First-principles data

Q: What does B3LYP-D4/C-PCM give for the second transition state in the aqueous oxidation of the Ge-Si bond of Ge(GeH3)(SiH3)(OH)-SiH3 (a cluster model of SiGe) by HO2⁻ (3 further explicit waters, etchant at 1 mol/L, multistep oxidation; at this point: Ge-Si breaks)?
A: The Ge-Si distance (bond to the leaving group) is 3.021 Å and the magnitude of the imaginary frequency is 38 cm-1.

Task: estimate the B3LYP-D4/C-PCM result for the third transition state in the aqueous oxidation of the Ge-Si bond of Ge(GeH3)(SiH3)(OH)-SiH3 (a cluster model of SiGe) by H2O2 (3 further explicit waters, etchant at 1 mol/L, multistep oxidation; at this point: Ge-O forms and O-O breaks).
Answer: Ge-Si distance (bond to the leaving group) 4.958 Å, magnitude of the imaginary frequency 294 cm-1, Ge-O distance (forming bond) 2.705 Å and angle between the forming bond and the bond to the leaving group 19 degrees

Task: estimate the B3LYP-D4/C-PCM result for the second transition state in the aqueous oxidation of the Ge-Si bond of Ge(SiH3)(OH)2-SiH3 (a cluster model of SiGe) by H2O2 (4 further explicit waters, etchant at 1 mol/L, multistep oxidation; at this point: Ge-O forms, Ge-Si breaks, O-O breaks and 3 H transfers).
Answer: Ge-Si distance (bond to the leaving group) 2.778 Å, magnitude of the imaginary frequency 412 cm-1, Ge-O distance (forming bond) 2.575 Å and angle between the forming bond and the bond to the leaving group 37 degrees

Q: What does B3LYP-D4/C-PCM give for the third transition state in the aqueous cleavage of the Ge-Si bond of Ge(SiH3)(OH)2-SiH3 (a cluster model of SiGe) by water (helped by ethylenediamine) (3 further explicit waters, etchant at 1 mol/L, associative path; at this point: H transfer)?
A: The Ge-Si distance (bond to the leaving group) is 4.105 Å and the magnitude of the imaginary frequency is 1106 cm-1.

Q: What does B3LYP-D4/C-PCM give for the sixth transition state in the aqueous oxidation of the Ge-Si bond of Ge(OH)2F-SiH3 (a cluster model of SiGe) by HO2⁻ (3 further explicit waters, etchant at 1 mol/L, multistep oxidation; at this point: Ge-O forms, O-O breaks and H transfer)?
A: The Ge-Si distance (bond to the leaving group) is 4.910 Å, the magnitude of the imaginary frequency is 479 cm-1, the Ge-O distance (forming bond) is 2.343 Å and the angle between the forming bond and the bond to the leaving group is 89 degrees.

Task: estimate the B3LYP-D4/C-PCM result for the third transition state in the aqueous cleavage of the Ge-Si bond of GeH(OH)2-SiH3 (a cluster model of SiGe) by OH⁻ (3 further explicit waters, etchant at 1 mol/L, associative path; at this point: H transfer).
Answer: Ge-Si distance (bond to the leaving group) 4.242 Å and magnitude of the imaginary frequency 1086 cm-1